DFT results

r2SCAN+rVV10 predicts that a-B₂O₃-SiO₂ (49.6 mol% SiO₂, balance B₂O₃) (remark: a learned potential made the glass) has an average Born effective charge of B of 2.19 e, an average Born effective charge of O of -1.53 e and an average Born effective charge of Si of 3.22 e.